Formula & Space group & System & Theory & Volume [Å³/atom] \\
\hline
SrNi2As2 & I4/mmm & +3% biaxial strain in the (001) plane & RPBE & 19.6 \\